Calculated properties

Formula  System  Functional  Remark  Result
MoSi2 (C11b), (103)[010] symmetric tilt GB, Mn on Si site  most stable solute configuration, Γ = 1/0.99 atoms/nm²  DFT (r2SCAN)  -  shortest Mn-Si distance from the solute 2.57 Å; shortest Mn-Mo distance from the solute 2.64 Å; Bader charge of solute Mn 0.52 e; Hirshfeld magnetic moment of the Mn solute 3.42 μ_B; Voronoi cell volume of the Mn solute 13.7 Å^3
Mn substituting for Si at the coincidence interface of C54 TiSi2(001) with Ti-terminated TiN(111)  preferred site, 1 solute/1.38 nm², 7:19 surface cells, twisted by 4.2°, TiN strained by -3.1% and -3.6% in plane, shortest axis a and longest c  DFT (r2SCAN)  an idealized interface, with no sites tried inside the TiN; the host has moments that may be an artifact; the interface was relaxed in a higher electronic state  shortest Mn-Si distance from the solute 2.26 Å; shortest Mn-Ti distance from the solute 2.51 Å; Hirshfeld magnetic moment of the Mn solute 1.36 μ_B; Voronoi cell volume of the Mn solute 12.7 Å^3